We ran r²SCAN on monoclinic Na2PdO3 (C2/m, monoclinic) and found that its band center of the strongest IR absorption is 490 cm⁻¹, its band strength A of the most intense IR absorption is 656 km/mol, its combined IR intensity of all vibrational modes is 2421 km/mol and its maximum polar LO phonon wavenumber is 599 cm⁻¹. We ran r²SCAN on GaCrS3 (C2/c) and found that its mean phonon frequency ⟨ω⟩ for Ga atoms is 181 cm⁻¹, its mean phonon frequency ⟨ω⟩ for Cr atoms is 233 cm⁻¹ and its mean phonon frequency ⟨ω⟩ for S atoms is 267 cm⁻¹. When orthorhombic CaMnSnO4 (Imma, orthorhombic) is calculated with r2SCAN+U and HSE06, the band center of the strongest IR absorption is 355 cm⁻¹, the band strength A of the most intense IR absorption is 1391 km/mol, the combined IR intensity of all vibrational modes is 4290 km/mol and the maximum polar LO phonon wavenumber is 676 cm⁻¹. When chalcopyrite CuAlS2 is calculated with r²SCAN, the specific heat capacity at constant volume c_V (T = 298 K) is 0.557 kJ/(kg K). We ran HSE06 + spin-orbit coupling on tetragonal Ba5Bi2OSe (P4/mmm, tetragonal) and found that its σ/τ at zero doping and T = 300 K is 0.00019 ×10¹⁸ per Ω m s, its σ/τ at zero doping and T = 600 K is 0.037 ×10¹⁸ per Ω m s and its σ/τ at zero doping and T = 900 K is 0.27 ×10¹⁸ per Ω m s. When BeSeO3·H2O (P212121) is calculated with r²SCAN (remark: without LO-TO splitting), the top zone-centre optical mode is 3374 cm⁻¹. We ran r2SCAN+rVV10 on orthorhombic NbO2I (Pnma, orthorhombic) and found that its average self-force constant of Nb is 441 N/m, its average self-force constant of O is 238 N/m and its average self-force constant of I is 74 N/m. When FeV2O6 (C2/c) is calculated with r2SCAN+U and HSE06, the electronic contribution to the dielectric constant is 4.30, the vibrational part of the static dielectric constant is 4.66, the n is 2.07, the optical anisotropy Δn is 0.051, the reflectance R (hν < E_g) is 0.122 and the electronic polarizability α_e is 15.4 Å³ per formula unit. When Sr3Zn2P4 (C2/m) is calculated with HSE06 + spin-orbit coupling, the intrinsic carrier density at 300 K is 1.1e+17 cm⁻³, the intrinsic carrier density at 600 K is 3.9e+18 cm⁻³ and the intrinsic carrier density at 900 K is 1.6e+19 cm⁻³. We ran r2SCAN+U and HSE06 on triclinic AgFeV2O7 (P-1, triclinic) and found that its ε_s is 14.8. We ran r²SCAN on Hg3S2F2 (I213) and found that its NLO coefficient d_powder is 0.53 pm/V, its d_max for E(2ω) ∥ E(ω) is 0.72 pm/V, its n is 2.292 and its Miller δ is 0.007 pm/V. We ran r²SCAN on monoclinic Ca2MgRhO6 (C2/m, monoclinic) (remark: has imaginary modes) and found that its minimum phonon frequency (negative if imaginary) is -119 cm⁻¹.